Computed values

According to r2SCAN with half a core hole, an O atom (neighbours Ga at 1.79 Å (which has 4 O), Zn at 1.93 Å (4 O), Zn at 1.95 Å (5 O)) in amorphous In-Ga-Zn-O (In:Ga:Zn = 1:4:1) (quenched structure 7, no defects, broadening of 1 eV, energy axis shifted so the ZnO peak matches experiment) (remark: such values missed their lab check; a learned potential made the glass) has a leading-edge position of the O K-edge XAS at σ_abs = 0.25 Mb of 532.29 eV, a center of mass of the O K-edge XAS spectrum between 528 and 548 eV of 539.33 eV, a X-ray absorption peak energy E_p (O K edge, 1st of 4 peaks) of 536.8 eV, an O K-edge XAS peak position (peak 2 of 4) of 539.0 eV, an O K-edge XANES peak position (peak 3 of 4) of 541.9 eV and a 4th peak energy in O K-XANES (of 4 peaks) of 545.1 eV.
According to r2SCAN with a full core hole, an O atom (neighbours Ga at 1.88 Å (which has 4 O), Ga at 1.91 Å (4 O), Zn at 2.06 Å (4 O), Zn at 2.40 Å (4 O); 2.29 Å from the defect) at an O vacancy (charge 0; the missing O was bonded to 1 In, 1 Ga and 1 Zn; nearest metals Zn at 2.2 Å, In at 2.2 Å, Ga at 2.6 Å, Zn at 3.2 Å and Zn at 3.3 Å) in a-InGaZnO4 (low density, 5.53 g/cc) (convolved with a 1 eV broadening function, energies calibrated on the observed peak of ZnO) (remark: such values missed their lab check; a learned potential made the glass; it may ionize in a larger cell) has a leading-edge position of the O K-edge XAS at σ_abs = 0.25 Mb of 532.68 eV, a center of mass of the O K-edge XAS spectrum between 528 and 548 eV of 538.32 eV, a X-ray absorption peak energy E_p (O K edge, 1st of 2 peaks) of 534.5 eV and an O K-edge XAS peak position (peak 2 of 2) of 546.3 eV.
At the r2SCAN with half a core hole level, an O atom (neighbours Zn at 1.90 Å (which has 4 O), Zn at 1.92 Å (5 O), In at 2.17 Å (6 O), Zn at 2.50 Å (5 O)) in amorphous In-Ga-Zn oxide (In:Ga:Zn = 2:1:3) (defect-free, quenched sample 1, 1 eV broadening, energy scale calibrated to ZnO's measured peak) (remark: such values missed their lab check; a learned potential made the glass) shows a leading-edge position of the O K-edge XAS at σ_abs = 0.25 Mb of 531.10 eV, a center of mass of the O K-edge XAS spectrum between 528 and 548 eV of 538.89 eV, a X-ray absorption peak energy E_p (O K edge, 1st of 2 peaks) of 534.7 eV and an O K-edge XAS peak position (peak 2 of 2) of 539.0 eV.
According to LAK with a full core hole on r2SCAN geometries, an O atom (neighbours In at 2.06 Å (which has 5 O), In at 2.07 Å (5 O), In at 2.15 Å (6 O)) in amorphous In-Ga-Zn-O (In:Ga:Zn = 3:2:1) (quenched structure 8, no defects, broadening of 1 eV, energy axis shifted so the ZnO peak matches experiment) (remark: such values missed their lab check; a learned potential made the glass) has a leading-edge position of the O K-edge XAS at σ_abs = 0.25 Mb of 531.11 eV, a center of mass of the O K-edge XAS spectrum between 528 and 548 eV of 538.16 eV, a X-ray absorption peak energy E_p (O K edge, 1st of 4 peaks) of 532.3 eV, an O K-edge XAS peak position (peak 2 of 4) of 535.2 eV, an O K-edge XANES peak position (peak 3 of 4) of 539.7 eV and a 4th peak energy in O K-XANES (of 4 peaks) of 546.4 eV.
At the LAK with a full core hole on r2SCAN geometries level, an O atom (neighbours Zn at 1.95 Å (which has 4 O), Zn at 2.01 Å (4 O), Zn at 2.02 Å (4 O), In at 2.28 Å (6 O)) in amorphous In-Zn oxide (In:Zn = 1:3) (defect-free, quenched sample 5, 1 eV broadening, energy scale calibrated to ZnO's measured peak) (remark: such values missed their lab check; a learned potential made the glass) shows a leading-edge position of the O K-edge XAS at σ_abs = 0.25 Mb of 531.83 eV, a center of mass of the O K-edge XAS spectrum between 528 and 548 eV of 538.39 eV, a X-ray absorption peak energy E_p (O K edge, 1st of 3 peaks) of 534.0 eV, an O K-edge XAS peak position (peak 2 of 3) of 537.6 eV and an O K-edge XANES peak position (peak 3 of 3) of 546.4 eV.
According to r2SCAN with half a core hole, an O atom (neighbours Ga at 1.80 Å (which has 4 O), Zn at 1.91 Å (4 O), Zn at 1.95 Å (5 O)) in non-crystalline Ga-Zn oxide of metal composition Ga:Zn = 1:1 (quenched structure 6, no defects, broadening of 1 eV, energy axis shifted so the ZnO peak matches experiment) (remark: such values missed their lab check; a learned potential made the glass) has a leading-edge position of the O K-edge XAS at σ_abs = 0.25 Mb of 532.14 eV, a center of mass of the O K-edge XAS spectrum between 528 and 548 eV of 539.11 eV, a X-ray absorption peak energy E_p (O K edge, 1st of 3 peaks) of 535.1 eV, an O K-edge XAS peak position (peak 2 of 3) of 541.1 eV and an O K-edge XANES peak position (peak 3 of 3) of 545.6 eV.
According to r2SCAN with a full core hole, an O atom (neighbours Ga at 1.86 Å (which has 4 O), Zn at 2.06 Å (5 O), In at 2.34 Å (6 O), In at 2.48 Å (5 O)) in amorphous In-Ga-Zn-O (In:Ga:Zn = 3:1:1) (quenched structure 6, no defects, broadening of 1 eV, energy axis shifted so the ZnO peak matches experiment) (remark: such values missed their lab check; a learned potential made the glass) has a leading-edge position of the O K-edge XAS at σ_abs = 0.25 Mb of 531.75 eV, a center of mass of the O K-edge XAS spectrum between 528 and 548 eV of 538.34 eV, a X-ray absorption peak energy E_p (O K edge, 1st of 3 peaks) of 534.3 eV, an O K-edge XAS peak position (peak 2 of 3) of 538.2 eV and an O K-edge XANES peak position (peak 3 of 3) of 545.3 eV.
At the r2SCAN with half a core hole level, an O atom (neighbours Ga at 1.85 Å (which has 5 O), Ga at 1.87 Å (5 O), In at 2.11 Å (6 O)) in amorphous In-Ga-Zn-O (In:Ga:Zn = 1:2:1) (quenched structure 7, no defects, broadening of 1 eV, energy axis shifted so the ZnO peak matches experiment) (remark: such values missed their lab check; a learned potential made the glass) shows a leading-edge position of the O K-edge XAS at σ_abs = 0.25 Mb of 532.80 eV, a center of mass of the O K-edge XAS spectrum between 528 and 548 eV of 539.48 eV, a X-ray absorption peak energy E_p (O K edge, 1st of 3 peaks) of 534.6 eV, an O K-edge XAS peak position (peak 2 of 3) of 538.6 eV and an O K-edge XANES peak position (peak 3 of 3) of 540.7 eV.